Formula & Space group & measured & Theory & Formation energy [eV per atom] \\
\hline
ScAl2Te4 & R-3m & - & PBEsol & -0.60 \\
LuAl2B6 & P6/mmm & - & PBEsol & -0.29 \\
corundum-type chromia & - & formation enthalpy = -1141 kJ/mol, or -2.365 eV/atom (trigonal) & r2SCAN+U+rVV10 & -2.39 \\
ThRhGa & P-62m & - & r2SCAN & -0.95 \\
InGeCl3 & R3m & - & r2SCAN+rVV10 & -0.95 \\
Bi2TiMoO8 & C2 & - & HSE06 & -1.91 \\
Na6Te5 & R-3m & - & r2SCAN & -0.90 \\
Rh3Te4 & C2/m & - & r2SCAN+rVV10 & -0.43 \\
ZrGa2 & Imma & - & r2SCAN & -0.64 \\
CdGeN2 & I-42d & - & HSE06 & 0.02 \\
CaSbO2I & P21/m & - & r2SCAN+rVV10 & -2.04 \\
YMgCdIn & F-43m & - & PBEsol & -0.37 \\